Simulation summary

formula & symmetry & case & functional & EA [eV] \\
\hline
(21-30) Na$_{3}$Ca$_{3}$AlP$_{4}$ surface & P6$_{3}$mc & Na (out of NaCa) termination above Ca, Na (out of NaAlP), P, P, Ca, Na, P, AlP (out of NaAlP), Ca (out of NaCa) and NaCa, from the bulk band edges & DFT-HSE06 & 0.92 \\
(100) TcP$_{3}$ surface & Pnma & P termination above Tc, from the bulk band edges & DFT-HSE06 & 4.54 \\
(110) Cu$_{2}$CdSiTeSe$_{3}$ surface & Cm & half a layer of Te termination above Cd, from the bulk band edges & DFT-r2SCAN & 3.82 \\
Ca3Si2P4 & P21/c & (10-1) surface, ending in Si over SiP, from the bulk band edges & DFT-HSE06 & 2.93 \\